Task: estimate the MS-PBEl result for Cd<sub>2</sub>Li<sub>2</sub>RbCsTe<sub>4</sub> (C222, orthorhombic).
Answer: formation energy per atom -0.93 eV atom⁻¹